Q: What does PBE+U give for Fe3Al2O6 [Pnnm]?
A: The length of lattice vector a is 5.016 angstrom, the cell length b is 5.846 angstrom and the c lattice constant is 8.942 angstrom.

Q: What does PBE give for ordered Ni2Ge0.5Si0.5 [C2/m]?
A: The length of lattice vector a is 12.19 angstrom, the cell length b is 3.972 angstrom, the c lattice constant is 6.881 angstrom, the mass per unit volume is 8.077 g/cc, the mean nearest-neighbour (NN) spacing is 2.359 angstrom and the lattice angle β of the conventional cell is 124.1 °.

Task: estimate the LDA result for ordered Hf0.5Zr0.5O2 [Pc] (ε_biax = +1% in the (100) plane).
Answer: length of lattice vector a 5.025 angstrom, cell length b 5.211 angstrom, c lattice constant 5.273 angstrom, mass per unit volume 8.139 g/cc, mean nearest-neighbour (NN) spacing 2.067 angstrom and minimum distance from O to its nearest neighbors 2.030 angstrom

Task: estimate the PBEsol result for TaVS5 [I4mm].
Answer: length of lattice vector a 6.259 angstrom, c lattice constant 11.09 angstrom, mass per unit volume 2.998 g/cc, mean nearest-neighbour (NN) spacing 2.215 angstrom, minimum distance from V to its nearest neighbors 2.165 angstrom and largest V–ligand distance in the first coordination shell 2.231 angstrom